DFT results

A 2D sheet of ordered In0.5Ga0.5Te [P63mc] (1 layer) was studied in HSE03, where its calculated band-gap energy equals 1.9 eV.
Ga2BaH2 [P-3m1] was studied in r²SCAN, where its density of states within about 0.4 eV of the Fermi energy equals 0.053 states/eV per atom.